LaY5Bi6 [C2/m] by BEEF-vdW => density of states within about 0.4 eV of the Fermi level 0.174 states/eV per atom
Sc3Al3WO12 [R3] by HSE06 => theoretical band gap 5.02 eV
HgSnBi2 [P4/mmm] by PBEsol => formation energy 0.06 eV/atom
V6CrGe [P-3] by PET-OMat-S (machine-learned potential) => bulk modulus 186 GPa